DFT-PBE gives Mn3GeC in I4/mcm an energy of formation of -0.07 eV per atom. DFT-PBEsol predicts that CdBe4S3Se2 in R3m has an energy of formation of -0.80 eV per atom. MACE-MPA-0 (machine-learned potential) predicts that the Ti-Ni-Al compound TiNi2Al in Fm-3m has an energy of formation of -0.62 eV per atom. DFT-PBEsol predicts that molybdenum tetraboride in Immm has an energy of formation of -0.21 eV per atom. PET-OMat-S (machine-learned potential) predicts that cubic perovskite caesium calcium chloride has an energy of formation of -2.46 eV per atom. PET-OMAD-S (machine-learned potential) predicts that ordered Cd1.5Zn1.5CTe in Cmm2 has an energy of formation of 0.45 eV per atom. MACE-MPA-0 (machine-learned potential) predicts that Na2NbSbO6 in R-3 (R-3 chemical order, 0% hetero-pairs) has an energy of formation of -2.19 eV per atom. SCAN gives In3Al3P3Sb2As in Amm2 (remark: doubtful: it includes the strain energy of another functional's geometry) an energy of formation of -0.37 eV per atom. DFT-PBE gives RbZn2BO3Cl2 in R32 an energy of formation of -1.86 eV per atom. DFT-PBEsol gives HfSnO4 in Pmmn an energy of formation of -2.64 eV per atom. DFT-r2SCAN gives Al4PAs3 in R3m (remark: doubtful: it includes the strain energy of another functional's geometry) an energy of formation of -0.65 eV per atom. PET-MAD-S 1.6 (machine-learned potential) gives Sn4SeTe3 in R-3m an energy of formation of -0.31 eV per atom.